First-principles data

crystal & symmetry & system & method & remark & result \\
\hline
underdense amorphous InGaZnO$_{4}$ of density 5.24 g/cm³ & - & O atom (neighbours Ga at 1.85 Å (which has 4 O), Zn at 1.98 Å (4 O), Zn at 2.00 Å (4 O), Zn at 2.29 Å (4 O); 2.15 Å from the defect) at an O vacancy (charge +2; the missing O was bonded to 1 Ga and 2 Zn; nearest metals Zn at 1.9 Å, Zn at 2.0 Å, Ga at 2.2 Å, Zn at 3.3 Å and Ga at 3.5 Å), broadening of 1 eV, energy axis shifted so the ZnO peak matches experiment & LAK with a full core hole on r2SCAN geometries & such values missed their lab check; a learned potential made the glass & leading-edge position of the O K-edge XAS at σ$_{abs}$ = 0.25 Mb 532.11 eV; normalized first moment of the O K-edge XAS spectrum over 528–548 eV 538.44 eV; O K-edge XANES peak energy (peak 1 of 2) 533.5 eV; O K-edge XAS peak position (peak 2 of 2) 542.9 eV \\
monoclinic HfO$_{2}$ & P2$_{1}$/c, No. 14 & sulfur-hydrogen pair (S$_\text{O}$–H$_\text{i}$), charge +1, on the O site with 3 Hf at 2.04 to 2.14 Å, atom: S with 5 Hf at 2.37 to 3.20 Å and 8 O at 2.67 to 3.02 Å, part of the defect & r2SCAN ΔSCF & such values missed their lab check, which had only other elements & S 2p binding energy minus that of sulfur substituting for oxygen in charge state 0 0.31 eV; initial-state contribution to the S 2p core-level shift relative to substitutional S on the O site in charge state 0 0.32 eV; final-state contribution to the S 2p core-level shift relative to S on the O site in charge state 0 -0.01 eV \\
gas-phase ion-pair formation e⁻ + As(OMe) → As⁻ + OCH3⁺ (rearranged) + e⁻ & - & - & B2GP-PLYP-D3(BJ)//ωB97X-D3(BJ) & not checked against measurements & thermodynamic threshold (T = 0 K) 9.19 eV \\
cyclo[CCHCHCHCHCH]_ads → cyclo[CCCHCHCHCH]_ads + H_ads at the ruthenium (10$\bar{1}$5) surface & - & - & RPBE//rev-vdW-DF2 & - & activation energy (E$_{a}$) relative to the adsorbed reactant state 0.81 eV \\